DFT results

When the wet-etch step in which H3PO4 in water breaks the Si-O bond of the SiO2 cluster model Si(OSiH3)(OH)2-OSiH3 (1 M etchant, no further explicit water, associative path) is calculated with LC-ωPBE-D3(BJ)/SMD//B3LYP-D4 (remark: this method missed its lab check), the Gibbs free energy of association of the separated reactants into the reactant complex at 25 °C is 14.9 kJ/mol, the ΔG‡(TS1) vs. separated reactants (Si–O formation + H transfer, 25 °C) is 74.2 kJ/mol, the Gibbs energy of the addition intermediate at 25 °C measured from the isolated reactants is 60.3 kJ/mol and the relative Gibbs energy of the post-reaction complex (25 °C, separated reactants as zero) is 23.9 kJ/mol. We ran LC-ωPBE-D3(BJ)/SMD//B3LYP-D4 on the aqueous cleavage of the Ge-Ge bond of GeH(GeH3)(OH)-GeH3 (a cluster model of germanium) by water (helped by NH3) (3 further explicit waters, etchant at 1 mol/L, associative path) (remark: this method missed its lab check) and found that its Gibbs free energy of association of the separated reactants into the reactant complex at 25 °C is 17.2 kJ/mol, its relative free energy ΔG of the adduct IM1 at 25 °C (separated reactants taken as zero) is 57.1 kJ/mol, its G(TS2) − G(separated reactants) for the Ge–Ge bond-breaking step at 25 °C is 115.6 kJ/mol, its ΔG of the second intermediate vs. separated reactants (bond broken, new group bound to the center, 25 °C) is 98.1 kJ/mol, its Gibbs energy ΔG of transition state 3 (hydrogen transfer step) with respect to infinitely separated reactants at 25 °C is 118.1 kJ/mol and its relative Gibbs energy of the post-reaction complex (25 °C, separated reactants as zero) is 13.0 kJ/mol. We ran LC-ωPBE-D3(BJ)/SMD//B3LYP-D4 on the OH⁻-mediated aqueous cleavage, with N(CH3)4⁺, of the Si-Si bond of Si(OH)-Si at a cage corner, in a ten-atom silicon cluster model capped with H mimicking a (111) face (with 3 extra waters treated explicitly, 1 mol L⁻¹ preassembled etchant, direct pathway involving no adduct) (remark: this method missed its lab check) and found that its Gibbs free energy of association of the separated reactants into the reactant complex at 25 °C is -23.0 kJ/mol, its G(TS1) − G(separated reactants) for Si–O formation, Si–Si cleavage and H transfer at 25 °C is 50.8 kJ/mol, its relative free energy of the post-cleavage intermediate carrying a new group on its center (25 °C, sum of isolated reactants set to zero) is 18.5 kJ/mol, its ΔG of TS2 vs. separated reactants (H transfer, 25 °C) is 28.6 kJ/mol and its relative Gibbs energy of the post-reaction complex (25 °C, separated reactants as zero) is -74.5 kJ/mol. When the aqueous cleavage of the In-O bond of [In(OH)3-OSi(OH)3]⁻ (a cluster model of a silicate of In) by H2O2 (keeping its O-O bond) (3 further explicit waters, etchant at 1 mol/L, a path on which the metal first binds the new group) is calculated with LC-ωPBE-D3(BJ)/SMD//B3LYP-D4 (remark: this method missed its lab check; includes the metal's uptake of water; the metal may hold too few waters; forms with a further bridge, which can be much lower, were left out), the Gibbs free energy of association of the separated reactants into the reactant complex at 25 °C is -3.9 kJ/mol, the Gibbs energy of activation Δ‡G for TS1 measured from the isolated reactants (formation of the In-O bond, 25 °C) is 2.7 kJ/mol, the G(first intermediate) − G(separated reactants) at 25 °C (intermediate with the bond intact and a new non-water group on the metal) is 2.5 kJ/mol, the Gibbs free energy change from the isolated reactants to the second transition state (involving 2 H transfers) at 25 °C is 20.7 kJ/mol and the relative free energy of the bond-intact second intermediate bearing a new non-aqua ligand on the metal (25 °C, sum of isolated reactants set to zero) is 23.1 kJ/mol. When the Sc(OH)F(H2O)-NHSc(OH)2(H2O) + H2O2(aq) Sc-N bond-cleavage step without O-O scission, on a cluster model of ScN (pathway with the entering group first bound to the metal, at 1 M etchant with 3 more explicit waters) is calculated with LC-ωPBE-D3(BJ)/SMD//B3LYP-D4 (remark: this method missed its lab check; includes the metal's uptake of water; the metal may hold too few waters; forms with a further bridge, which can be much lower, were left out), the Gibbs free energy of association of the separated reactants into the reactant complex at 25 °C is -66.5 kJ/mol, the ΔG‡(TS1) vs. separated reactants (Sc–O formation + H transfer, 25 °C) is -35.0 kJ/mol, the relative Gibbs energy ΔG of the intermediate (bond uncleaved, incoming non-water group bound to the metal, 25 °C, separated reactants as zero) is -83.1 kJ/mol, the Gibbs energy of the Sc–N cleavage/H-transfer transition state TS2 at 25 °C relative to the reactants at infinite separation is -32.2 kJ/mol and the relative Gibbs energy of the post-reaction complex (25 °C, separated reactants as zero) is -141.7 kJ/mol. We ran LC-ωPBE-D3(BJ)/SMD//B3LYP-D4 on the aqueous cleavage of the Si-Ge bond of Si(GeH3)3-GeH3 (a cluster model of SiGe) by HF with H3O⁺ (3 further explicit waters, etchant at 1 mol/L, its parts already together, direct path with no adduct) (remark: this method missed its lab check) and found that its Gibbs free energy of association of the separated reactants into the reactant complex at 25 °C is 27.5 kJ/mol, its Gibbs free energy of the transition state (Si–F formation, Si–Ge cleavage, 3 H transfers) relative to the separated reactants at 25 °C is 163.5 kJ/mol and its relative Gibbs energy of the post-reaction complex (25 °C, separated reactants as zero) is -12.5 kJ/mol. We ran PBE0-D3(BJ)/SMD//B3LYP-D4 on Si-O hydrolysis aided by F⁻ (aqueous, SiO2 modeled as the cluster SiF3-OSi(OH)3) (3 added explicit waters, c(etchant) = 1 mol/L, along the associative path) (remark: this method missed its lab check) and found that its Gibbs free energy of association of the separated reactants into the reactant complex at 25 °C is -1.0 kJ/mol, its relative free energy ΔG of the adduct IM1 at 25 °C (separated reactants taken as zero) is -29.4 kJ/mol, its free energy of the second transition state (formation of the Si–O bond) relative to the isolated reactants at 25 °C is 6.9 kJ/mol, its G(INT2, adduct) − G(separated reactants) at 25 °C is -0.9 kJ/mol, its Gibbs energy ΔG of transition state 3 (hydrogen transfer step) with respect to infinitely separated reactants at 25 °C is 15.2 kJ/mol and its Gibbs free energy of the third intermediate (adduct) relative to the separated reactants at 25 °C is 16.1 kJ/mol. When the aqueous cleavage of the B-O bond of B(OH)2-OSi(OH)3 (a cluster model of borosilicate glass) by water (4 further explicit waters, in pure water, associative path) is calculated with ωB97M-V/SMD//B3LYP-D4 (remark: this method missed its lab check), the Gibbs free energy of association of the separated reactants into the reactant complex at 25 °C is 9.1 kJ/mol, the Gibbs energy of activation Δ‡G for TS1 measured from the isolated reactants (formation of the B-O bond, 25 °C) is 36.2 kJ/mol, the relative free energy ΔG of the adduct IM1 at 25 °C (separated reactants taken as zero) is 29.0 kJ/mol, the G(INT2, adduct) − G(separated reactants) at 25 °C is 51.3 kJ/mol, the Gibbs free energy at 25 °C of the 3rd activated complex (B-O bond scission plus 2 hydrogen transfers) minus that of the isolated reactants is 55.9 kJ/mol and the relative Gibbs energy of the post-reaction complex (25 °C, separated reactants as zero) is 14.1 kJ/mol.